{"compound": "NiCo₂VSi₂", "space_group": "P2₁/m", "system": "-1% uniaxial strain along [001]", "method": "DFT-PBEsol", "longest Co–X distance (X = first-shell neighbor) [Å]": 2.744, "average transverse strain [%]": 0.391}
{"compound": "TiCd", "space_group": "P4/nmm", "method": "SCAN", "DOS within ~0.2 eV of EF [states/eV per atom]": 0.576, "average Fermi velocity [10⁵ m/s]": 3.668}